Q: What does harmonic transition-state theory on rev-vdW-DF2 give for the reaction Si(CH3)3(N(CH3)2)* → Si(CH3)2(N(CH3)2)* + CH3* on Mo(110) (remark: this method missed its lab check on barriers)?
A: The base-10 logarithm of the forward reaction rate constant in s⁻¹ at 200 °C is 6.6, the base-10 logarithm of the forward reaction rate constant in s⁻¹ at 300 °C is 7.4, the base-10 logarithm of the forward reaction rate constant in s⁻¹ at 400 °C is 8.0, the log10 of the reverse rate constant in s⁻¹ at 300 °C, per site at unit coverages is -4.1 and the log10 of the reaction probability per incident gas molecule at 300 °C is -1.5.

Task: estimate the harmonic transition-state theory on rev-vdW-DF2 result for CO(ads) → C(ads) + O(ads) on Ru(0001) (remark: this method missed its lab check on barriers).
Answer: base-10 logarithm of the forward reaction rate constant in s⁻¹ at 200 °C -8.7, base-10 logarithm of the forward reaction rate constant in s⁻¹ at 300 °C -5.1, base-10 logarithm of the forward reaction rate constant in s⁻¹ at 400 °C -2.5, log10 of the reverse rate constant in s⁻¹ at 300 °C, per site at unit coverages -6.1 and log10 of the reaction probability per incident gas molecule at 300 °C -3.4

Task: estimate the harmonic transition-state theory on rev-vdW-DF2 result for the reaction CH2C(O)CHCCHC* → CCHCCHCO* + CH2* on Rh(111) (remark: this method missed its lab check on barriers).
Answer: base-10 logarithm of the forward reaction rate constant in s⁻¹ at 200 °C 2.5, base-10 logarithm of the forward reaction rate constant in s⁻¹ at 300 °C 4.4, base-10 logarithm of the forward reaction rate constant in s⁻¹ at 400 °C 5.8 and log10 of the reverse rate constant in s⁻¹ at 300 °C, per site at unit coverages 4.6